GGA-PBE run on LiMoP2O8 [P21/c], -1.5% uniaxial strain along [100] (remark: doubtful: the gap is so narrow that the bands may be inverted) finished: electron effective mass = 1.97 m_e
WC run on Be2Zn3S3Se2 [#160] finished: electron effective mass = 0.20 m_e
GGA-PBE run on CsRbMnCl4 [#107], FM (remark: doubtful) finished: electron effective mass = 1.54 m_e
LDA run on Sn3S4Se2 [#8], (001) biaxial strain, ε = -0.75% (remark: doubtful) finished: electron effective mass = 0.32 m_e
BLYP run on Ba3HfF10 [#47], cell parameters taken from Pb3HfF10 (remark: doubtful) finished: electron effective mass = 8.24 m_e
GGA-PBEsol run on 33R-SiC, uniaxial ε_[11-20] = +3%, ε_⊥ = 0 (remark: doubtful: the result may have an error that comes from the set-up or the analysis) finished: electron effective mass = 0.45 m_e [experiment: unstrained SiC (α, wurtzite, P63mc): electron mass = 0.6 m_e]
LDA run on MgZnO2 [P-3m1] finished: electron effective mass = 0.29 m_e
revPBE run on A-type Y2O3, (0001) biaxial strain, ε = +0.5% finished: electron effective mass = 0.81 m_e
r2SCAN+D3(BJ) run on In3GaTeSe3 [#6], (001) biaxial strain, ε = -0.75% finished: electron effective mass = 0.13 m_e
GGA-PBEsol run on Al3P2As [Pmm2] finished: electron effective mass = 0.30 m_e
rev-vdW-DF2 run on Lu2Si2O7 [C2/m] finished: electron effective mass = 0.47 m_e
GGA-PBE run on GeSi5C6 [P3m1] (remark: doubtful: the differences between the cells may be largely numerical noise or rounding) finished: electron effective mass = 0.44 m_e